DFT results

rev-vdW-DF2 run on the reaction AlH(CH3)2* → Al(CH3)2* + H* on Al-terminated RuAl(100) precovered with 2.5 Me-amd per nm², 1.61 nm² cell, Me-amd: N,N'-dimethylacetamidinate (remark: this method puts whole depositions too far uphill) finished: surface reaction energy ΔE, each adsorbate in its own cell = 0.56 eV
optB88-vdW//rev-vdW-DF2 run on elementary step N2H4* → NH2NH* + H* on the Ru(10-15) surface precovered by 2.4 Me-amd nm⁻², 1.69 nm² cell, Me-amd: N,N'-dimethylacetamidinate (remark: not checked against measurements) finished: surface reaction energy ΔE, each adsorbate in its own cell = -0.11 eV
rev-vdW-DF2 run on the reaction SiClCH3* → SiCH3* + Cl* on Mo/Si-terminated tetragonal MoSi2(110) (remark: not checked against measurements) finished: surface reaction energy ΔE, each adsorbate in its own cell = -0.30 eV
optB88-vdW//rev-vdW-DF2 run on Al(CH3)ClI* → Al(CH3)I* + Cl* on Al/Cu-terminated θ-CuAl2(101) (remark: this method puts whole depositions too far uphill) finished: surface reaction energy ΔE, each adsorbate in its own cell = 0.06 eV
r2SCAN on r2SCAN+rVV10 geometries run on SiO2 (amorphous, ordinary density, from bond switching), reaction Si-O + H2 → Si-H + H-O of one molecule with one Si-O bond, mean from a sample of 3 typical bonds (remark: the same calculation in r2SCAN+rVV10 missed its lab check on reaction energies; the glass is a bond-switching model) finished: reaction energy ΔE referenced to the isolated molecule and the bare glass, negative if favorable = 1.69 eV
RPBE//rev-vdW-DF2 run on the reaction ZnF* + H* → Zn* + HF* on Pt(111) (remark: this method puts whole depositions too far uphill) finished: surface reaction energy ΔE, each adsorbate in its own cell = 0.66 eV
HSE06-D3(BJ)//r2SCAN+rVV10 run on otherwise H-terminated Si(001)-(2×1) with rebonded SB steps, reaction CH3* + H* → CH4(g) (recombinative desorption) at the two atoms of the upper terrace's last dimer (Si-CH3 and Si-H), 4.73 nm² surface cell (remark: not checked against measurements; a bare dimer is flat rather than buckled in some state) finished: reaction energy ΔE_r to the isolated products = 1.85 eV, reaction energy to the adsorbed products, before desorption = 1.67 eV, desorption energy of the gaseous product = 0.17 eV
PBE0-D3(BJ) on r2SCAN+rVV10 geometries run on vitreous SrTiO3, reaction Sr-O + NH3 → Sr-NH2 + H-O of one molecule with one Sr-O bond, attack at Sr in 8-fold O coordination, breaking a typical 2.5 Å bond to O, which has 1 Ti and 3 Sr nearest neighbors and bond angles of 94°, 106° and 114° with that bond (remark: the same calculation in r2SCAN+rVV10 missed its lab check on reaction energies; a learned potential made the glass; other bonds change too; the search is unsure in glasses with a metal) finished: reaction energy ΔE referenced to the isolated molecule and the bare glass, negative if favorable = 1.39 eV
HSE06-D3(BJ)//r2SCAN+rVV10 run on bare Cu2O(111), reaction InMe3 → InMe2* + Me* (dissociative adsorption), 1.24 nm² supercell (remark: not checked against measurements; the reference surface relaxed to a lower form; the surface rearranged as it relaxed) finished: ΔE from reactants at infinite separation to product = -2.12 eV
rev-vdW-DF2 run on the reaction Mo(acac)* + O* → Mo* + CH3C(O)2CHC(CH3)O* on Mo(111), acac: acetylacetonate (remark: this method puts whole depositions too far uphill) finished: surface reaction energy ΔE, each adsorbate in its own cell = 0.67 eV
r2SCAN+rVV10//rev-vdW-DF2 run on reaction Ta((CH3)3CN)(N(CH3)2)(NH)* + H* → Ta((CH3)3CN)(NH)* + HN(CH3)2* on N-terminated ε-TaN(10-11) (remark: this method puts whole depositions too far uphill) finished: surface reaction energy ΔE, each adsorbate in its own cell = 1.27 eV
RPBE//rev-vdW-DF2 run on step N2O* → N2* + O* on hfac-precovered Ir(111) (1.9 hfac/nm²), 1.61 nm² cell, hfac: hexafluoroacetylacetonate (remark: not checked against measurements) finished: surface reaction energy ΔE, each adsorbate in its own cell = -2.45 eV